Calculated properties

Q: What does r²SCAN with spin–orbit coupling give for p-type transport in ordered Hf0.75Zr0.25O2 in P1?
A: The maximum PF/τ at 300 K is 14 ×10¹⁰ W/(m K² s), the maximum PF/τ at 600 K is 34 ×10¹⁰ W/(m K² s) and the maximum PF/τ at 900 K is 46 ×10¹⁰ W/(m K² s).

Task: estimate the r²SCAN with spin–orbit coupling result for p-type transport in ordered ZnSnSb0.5P1.5 in C2 (remark: The undoped crystal's own electrons and holes change the coefficient by 10 μV/K or more up to 10¹⁸ per cm³ at 900 K, and the second set's often at heavier doping and lower temperature too. Those values hang on the gap, and on giving electrons and holes the same relaxation time. r2SCAN usually makes a gap too narrow. HSE06 gives these bands a gap of 1.00 eV).
Answer: maximum power factor per unit relaxation time (PF/τ) for Seebeck magnitudes ≥ 100 μV/K at 300 K 6.0 ×10¹⁰ W/(m K² s) and maximum power factor per unit relaxation time (PF/τ) for Seebeck magnitudes ≥ 100 μV/K at 600 K 30 ×10¹⁰ W/(m K² s)

Q: What does r²SCAN with spin–orbit coupling give for conduction-band electrons in cubic Na3Sb (remark: The undoped crystal's own electrons and holes change the coefficient by 10 μV/K or more up to 10¹⁸ per cm³ at 900 K, and the second set's often at heavier doping and lower temperature too. Those values hang on the gap, and on giving electrons and holes the same relaxation time. r2SCAN usually makes a gap too narrow. HSE06 gives these bands a gap of 0.96 eV)?
A: The maximum PF/τ at 300 K is 8.2 ×10¹⁰ W/(m K² s), the maximum PF/τ at 600 K is 22 ×10¹⁰ W/(m K² s) and the maximum PF/τ at 900 K is 41 ×10¹⁰ W/(m K² s).

Task: estimate the HSE06 with spin–orbit coupling result for conduction-band electrons in fluorite CeO2 (remark: The electrons are so heavy that they may hop rather than move in bands, which the calculation assumes).
Answer: maximum PF/τ at 300 K 29 ×10¹⁰ W/(m K² s), maximum PF/τ at 600 K 28 ×10¹⁰ W/(m K² s) and maximum PF/τ at 900 K 24 ×10¹⁰ W/(m K² s)

Q: What does r²SCAN with spin–orbit coupling give for p-type transport in F1 Pr1 S1 in P4/nmm?
A: The maximum PF/τ at 300 K is 11 ×10¹⁰ W/(m K² s), the maximum PF/τ at 600 K is 34 ×10¹⁰ W/(m K² s) and the maximum PF/τ at 900 K is 59 ×10¹⁰ W/(m K² s).

Q: What does r²SCAN with spin–orbit coupling give for p-type transport in potassium gold tin sulfide K2Au2SnS4 in P-1?
A: The maximum PF/τ at 300 K is 4.5 ×10¹⁰ W/(m K² s), the maximum PF/τ at 600 K is 7.7 ×10¹⁰ W/(m K² s) and the maximum PF/τ at 900 K is 8.5 ×10¹⁰ W/(m K² s).

Q: What does r²SCAN with spin–orbit coupling give for conduction-band electrons in F4 Li1 O2 Re1 in P-42_1m (remark: The electrons are so heavy that they may hop rather than move in bands, which the calculation assumes)?
A: The maximum PF/τ at 300 K is 8.0 ×10¹⁰ W/(m K² s), the maximum PF/τ at 600 K is 9.1 ×10¹⁰ W/(m K² s) and the maximum PF/τ at 900 K is 8.8 ×10¹⁰ W/(m K² s).

Q: What does HSE06 with spin–orbit coupling give for p-type transport in chalcopyrite In0.5Ga0.5P?
A: The maximum power factor per unit relaxation time (PF/τ) for Seebeck magnitudes ≥ 100 μV/K at 300 K is 13 ×10¹⁰ W/(m K² s).

Q: What does r²SCAN with spin–orbit coupling give for p-type transport in titanium iron nickel antimonide Ti2FeNiSb2 in R3m (remark: The undoped crystal's own electrons and holes change the coefficient by 10 μV/K or more up to 10¹⁹ per cm³ at 900 K, and the second set's often at heavier doping and lower temperature too. Those values hang on the gap, and on giving electrons and holes the same relaxation time. HSE06 gives these bands a gap of 1.50 eV)?
A: The maximum power factor per unit relaxation time (PF/τ) for Seebeck magnitudes ≥ 100 μV/K at 300 K is 16 ×10¹⁰ W/(m K² s).

Task: estimate the r²SCAN with spin–orbit coupling result for electrons in Nd2O2S in P-3m1.
Answer: maximum PF/τ at 300 K 6.6 ×10¹⁰ W/(m K² s), maximum PF/τ at 600 K 18 ×10¹⁰ W/(m K² s) and maximum PF/τ at 900 K 31 ×10¹⁰ W/(m K² s)

Q: What does r²SCAN with spin–orbit coupling give for p-type transport in potassium platinum hydride K3PtH5 in P4/mbm?
A: The maximum PF/τ at 300 K is 3.4 ×10¹⁰ W/(m K² s), the maximum PF/τ at 600 K is 5.2 ×10¹⁰ W/(m K² s) and the maximum PF/τ at 900 K is 7.0 ×10¹⁰ W/(m K² s).

Task: estimate the r²SCAN with spin–orbit coupling result for holes in BiF5 in I4/m (remark: The holes are so heavy that they may hop rather than move in bands, which the calculation assumes).
Answer: maximum PF/τ at 300 K 15 ×10¹⁰ W/(m K² s), maximum PF/τ at 600 K 17 ×10¹⁰ W/(m K² s) and maximum PF/τ at 900 K 16 ×10¹⁰ W/(m K² s)

Q: What does HSE06 with spin–orbit coupling give for conduction-band electrons in Ag1 La1 S1 Se1 in R-3m?
A: The maximum PF/τ at 300 K is 4.4 ×10¹⁰ W/(m K² s), the maximum PF/τ at 600 K is 14 ×10¹⁰ W/(m K² s) and the maximum PF/τ at 900 K is 26 ×10¹⁰ W/(m K² s).

Task: estimate the HSE06 with spin–orbit coupling result for electrons in YMoN3 in Ama2.
Answer: maximum PF/τ at 300 K 7.4 ×10¹⁰ W/(m K² s), maximum PF/τ at 600 K 14 ×10¹⁰ W/(m K² s) and maximum PF/τ at 900 K 21 ×10¹⁰ W/(m K² s)

Task: estimate the HSE06 with spin–orbit coupling result for electrons in BaSrS2 in R-3m.
Answer: maximum PF/τ at 300 K 10 ×10¹⁰ W/(m K² s), maximum PF/τ at 600 K 29 ×10¹⁰ W/(m K² s) and maximum PF/τ at 900 K 52 ×10¹⁰ W/(m K² s)

Q: What does r²SCAN with spin–orbit coupling give for p-type transport in kiddcreekite Cu6SnWS8 (remark: The undoped crystal's own electrons and holes change the coefficient by 10 μV/K or more up to 10¹⁸ per cm³ at 600 K and up to 10¹⁹ at 900 K, and the second set's often at heavier doping and lower temperature too. Those values hang on the gap, and on giving electrons and holes the same relaxation time. r2SCAN usually makes a gap too narrow. HSE06 gives these bands a gap of 1.60 eV)?
A: The maximum PF/τ at 300 K is 17 ×10¹⁰ W/(m K² s), the maximum PF/τ at 600 K is 45 ×10¹⁰ W/(m K² s) and the maximum PF/τ at 900 K is 66 ×10¹⁰ W/(m K² s).